First-principles data

r2SCAN meta-GGA predicts that intermetallic Sr3Pt2Sn3 [#12] has an unscreened Drude plasma energy of 3.33 eV, a smallest eigenvalue of the unscreened plasma frequency tensor of 2.68 eV, a ħω of the lowest plasmon of 11.53 eV, a localised surface plasmon Q factor (−ε_1/ε_2) for 633 nm light of 0.24, a solar absorptance at zero transmittance of 43 % and a visible transmittance T_vis at a film thickness of 10 nm of 37 %.